- NaBa4CuO4(CO3)2 (I-42m), valence-band holes: r2SCAN with spin–orbit coupling Seebeck coefficient at 300 K (doping 1e+18 per cm³) 630 μV/K, Seebeck coefficient at 300 K (doping 1e+19 per cm³) 432 μV/K, Seebeck coefficient at 300 K (doping 1e+20 per cm³) 234 μV/K, Seebeck coefficient at 300 K (doping 1e+21 per cm³) 56 μV/K